r²SCAN gives ruthenium substituted for silicon at the (101) twin boundary in MnP-structured NiSi (0.99 solute atoms per nm²) (remark: a lower structure may exist) a minimum Ru-Si distance of 2.41 Å, a minimum Ru-Ni distance of 2.66 Å, a Bader-analysis charge state of the ruthenium solute (negative = electrons gained) of -0.38 e and a grain boundary expansion relative to the clean boundary, measured along the boundary normal of 0.02 Å.